According to PBE, Ga4In2Sb3As3 (P3m1, No. 156) has a formation enthalpy of -0.19 eV/atom.
According to vdW-DF-cx, a sheet of TiSe2 (+1.5% biaxial strain in its plane) has a work function of 5.50 eV.
In the lab, Bi2Te2S (R-3m) shows a = 4.238, c = 29.589 Å (tetradymite) and a density of 7550 kg/m³ (tetradymite). At the PBE+D3(BJ) level, Bi2Te2S (R-3m, No. 166) shows an a of 4.247 Å, a cell length c of 29.39 Å, a mass density of 7.651 g/cm3, an average nearest-neighbor distance of 3.010 Å, a smallest first-neighbour distance of tellurium of 3.039 Å and a maximum first-shell Te–neighbour separation r_max of 3.039 Å.
According to PBE, Ru2TaTi (Fm-3m, No. 225) has a mean atomic volume of 15.3 Å³/atom.
When Pd (Fm-3m) is measured, the band gap is 0 eV (a metal, no gap). According to optB86b-vdW, Pd (Im-3m) has a calculated energy band gap of 0.00 eV.
According to PBEsol, VZr3Hf2N6 (C2, No. 5) (+3% [010] uniaxial strain) has a mean density of states in a window of roughly ±0.4 eV centred on E_F of 0.379 states/eV per atom, an energy relative to the unstrained structure of 9.917 meV atom⁻¹ and an axial stress under uniaxial loading (tensile positive) of 9.517 GPa.
According to LDA, WTaSSe3 (P3m1, No. 156) (+1.5% (0001) biaxial strain) has a mean density of states in a window of roughly ±0.2 eV centred on E_F of 0.444 states/eV per atom.
In experiments on unstrained SnSe (B29, Pnma), the band gap is 0.88 eV. At the PBE level, rocksalt SnSe (-2% (001) biaxial strain) shows a calculated energy band gap of 0.00 eV.
According to SevenNet-l3i5 (machine-learned potential), Ge2Si (P3m1, No. 156) has a mean atomic volume of 22.5 Å³/atom.
According to PBE, ordered Sn0.5Ge0.5Sb2S4 (Cm, No. 8) has an average distance from the S site to the atoms in its nearest-neighbour shell of 2.769 Å.
According to LDA, NiTi3Si4 (Pm, No. 6) (+1.5% strain along [001], no Poisson relaxation) has a mean density of states in a window of roughly ±0.2 eV centred on E_F of 0.521 states/eV per atom, an energy relative to the unstrained structure of 1.789 meV atom⁻¹ and an axial stress under uniaxial loading (tensile positive) of 2.557 GPa.
At the PBEsol level, CoAl4 (I4/m) shows a mean atomic volume of 13.8 Å³/atom.
According to vdW-DF-C09, AlN (F-43m) (+2% biaxial strain in the (111) plane, other dimensions held) has a softest optical mode frequency at q = 0 (negative if unstable) of 610.0 1/cm.
According to HSE06@PBE, ordered Mg0.5Cd0.5WO4 (P2, No. 3) (+3.6% strain along [001], no Poisson relaxation) has a calculated direct gap E_g,dir of 4.856 eV.
At the LDA level, ZrCaC4 (P-1, No. 2) (P-1-ordered, unlike-pair fraction 50%) (remark: doubtful: it includes the strain energy of another functional's geometry) shows a formation enthalpy of 0.02 eV/atom.
At the PBE level, BaSrTi2O6 (I4mm) (+4.5% shear strain between [001] and [100]) (remark: doubtful) shows a hole effective mass (harmonic mean over directions) of 1.298 m_e.